{"compound": "Ti_6 on clean TaC(100)", "system": "lowest-energy structure lying parallel to the surface", "method": "r²SCAN+rVV10", "remark": "its magnetic state differs between methods", "minimum Ti-Ti interatomic distance in the cluster [angstrom]": 2.74, "nearest-neighbour distance to surface C [angstrom]": 2.01, "net Bader charge of the cluster [e]": 3.72, "sum of the Hirshfeld spin moments of the cluster atoms [μB]": 8.5, "cluster adhesion energy referenced to the unrelaxed gas-phase cluster in its supported shape (positive means bound) [eV]": 19.14}
{"compound": "Al(111)-supported Ti4 cluster", "system": "lowest-energy structure lying parallel to the surface", "method": "r²SCAN+rVV10", "minimum Ti-Ti interatomic distance in the cluster [angstrom]": 2.59, "nearest-neighbour distance to surface Al [angstrom]": 2.57, "sum of the Hirshfeld spin moments of the cluster atoms [μB]": 0.1, "cluster adhesion energy referenced to the unrelaxed gas-phase cluster in its supported shape (positive means bound) [eV]": 9.62}
{"compound": "Ti_2/α-cristobalite SiO2(101) with 4.9 single Si–OH groups per nm²", "system": "lowest-energy non-flat-lying structure", "method": "r²SCAN+rVV10", "minimum Ti-Ti interatomic distance in the cluster [angstrom]": 1.94, "nearest-neighbour distance to surface O [angstrom]": 2.24, "net Bader charge of the cluster [e]": 0.38, "sum of the Hirshfeld spin moments of the cluster atoms [μB]": 2.0, "cluster adhesion energy referenced to the unrelaxed gas-phase cluster in its supported shape (positive means bound) [eV]": 1.53}
{"compound": "titanium cluster (n = 4) on a bare TaN(100) substrate in the distorted cubic phase", "system": "lowest-energy non-flat-lying structure", "method": "DFT (PBEsol)", "remark": "a soft, vacancy-free slab, unlike the real crystal", "minimum Ti-Ti interatomic distance in the cluster [angstrom]": 2.61, "nearest-neighbour distance to surface N [angstrom]": 1.96, "net Bader charge of the cluster [e]": 1.62, "sum of the Hirshfeld spin moments of the cluster atoms [μB]": 4.3, "cluster adhesion energy referenced to the unrelaxed gas-phase cluster in its supported shape (positive means bound) [eV]": 8.62}
{"compound": "a 4-atom Ti cluster on monolayer WS2", "system": "lowest flat-lying form", "method": "r²SCAN+rVV10", "minimum Ti-Ti interatomic distance in the cluster [angstrom]": 2.71, "nearest-neighbour distance to surface S [angstrom]": 2.25, "net Bader charge of the cluster [e]": 3.49, "sum of the Hirshfeld spin moments of the cluster atoms [μB]": 3.2, "cluster adhesion energy referenced to the unrelaxed gas-phase cluster in its supported shape (positive means bound) [eV]": 7.18}
{"compound": "a 6-atom Ti cluster on Ir(111)", "system": "lowest heaped or upright form", "method": "r²SCAN+rVV10", "minimum Ti-Ti interatomic distance in the cluster [angstrom]": 2.56, "nearest-neighbour distance to surface Ir [angstrom]": 2.33, "net Bader charge of the cluster [e]": 5.07, "sum of the Hirshfeld spin moments of the cluster atoms [μB]": 2.9, "cluster adhesion energy referenced to the unrelaxed gas-phase cluster in its supported shape (positive means bound) [eV]": 23.14}
{"compound": "Cu(111)-supported Ti2 cluster", "system": "lowest-energy structure lying parallel to the surface", "method": "r²SCAN+rVV10", "minimum Ti-Ti interatomic distance in the cluster [angstrom]": 2.55, "nearest-neighbour distance to surface Cu [angstrom]": 2.49, "net Bader charge of the cluster [e]": 1.50, "sum of the Hirshfeld spin moments of the cluster atoms [μB]": 4.4, "cluster adhesion energy referenced to the unrelaxed gas-phase cluster in its supported shape (positive means bound) [eV]": 5.65}
{"compound": "a 5-atom Ti cluster on bare TiC(100)", "system": "lowest flat-lying form", "method": "r²SCAN+rVV10", "minimum Ti-Ti interatomic distance in the cluster [angstrom]": 2.59, "nearest-neighbour distance to surface C [angstrom]": 2.08, "net Bader charge of the cluster [e]": 3.63, "sum of the Hirshfeld spin moments of the cluster atoms [μB]": 2.2, "cluster adhesion energy referenced to the unrelaxed gas-phase cluster in its supported shape (positive means bound) [eV]": 13.63}
{"compound": "Ru(0001)-supported Ti4 cluster", "system": "lowest-energy structure lying parallel to the surface", "method": "r²SCAN+rVV10", "minimum Ti-Ti interatomic distance in the cluster [angstrom]": 3.18, "nearest-neighbour distance to surface Ru [angstrom]": 2.25, "net Bader charge of the cluster [e]": 4.01, "sum of the Hirshfeld spin moments of the cluster atoms [μB]": 0.0, "cluster adhesion energy referenced to the unrelaxed gas-phase cluster in its supported shape (positive means bound) [eV]": 18.95}
{"compound": "Ti_2 on clean RuO2(110)", "system": "lowest-energy isomer located, incl. any surface reaction", "method": "DFT (PBEsol)", "remark": "it reacts with the surface, and a lower structure may well be missing; the slab's magnetism may be an artefact", "minimum Ti-Ti interatomic distance in the cluster [angstrom]": 3.21, "nearest-neighbour distance to surface O [angstrom]": 1.85, "net Bader charge of the cluster [e]": 3.71, "sum of the Hirshfeld spin moments of the cluster atoms [μB]": 0.0, "cluster adhesion energy referenced to the unrelaxed gas-phase cluster in its supported shape (positive means bound) [eV]": 16.89}
{"compound": "Ti_6 adsorbed on O-for-N substituted TiN(111) (the next N layer fully replaced by O)", "system": "lowest-energy non-flat-lying structure", "method": "r²SCAN+rVV10", "remark": "an idealized termination", "minimum Ti-Ti interatomic distance in the cluster [angstrom]": 2.43, "nearest-neighbour distance to surface O [angstrom]": 1.99, "net Bader charge of the cluster [e]": 5.06, "sum of the Hirshfeld spin moments of the cluster atoms [μB]": 5.9, "cluster adhesion energy referenced to the unrelaxed gas-phase cluster in its supported shape (positive means bound) [eV]": 15.11}
{"compound": "supported Ti_2 cluster on a graphene sheet", "system": "lowest-energy non-flat-lying structure", "method": "r²SCAN+rVV10", "minimum Ti-Ti interatomic distance in the cluster [angstrom]": 2.42, "nearest-neighbour distance to surface C [angstrom]": 2.42, "net Bader charge of the cluster [e]": 0.72, "sum of the Hirshfeld spin moments of the cluster atoms [μB]": 4.8, "cluster adhesion energy referenced to the unrelaxed gas-phase cluster in its supported shape (positive means bound) [eV]": 1.81}